crystal  symmetry  system  theory  result
AlInN2(11-20) slab  R-3m  film 7.6 angstroms in thickness  LDA  average nearest-neighbor distance 2.034 Å; film thickness (nucleus to nucleus) 6.415 Å; smallest interatomic separation 1.910 Å
ScAuGe(10-10) slab  P6_3mc  film 11.2 angstroms in thickness  PBEsol  surface energy σ 1.7 J/m2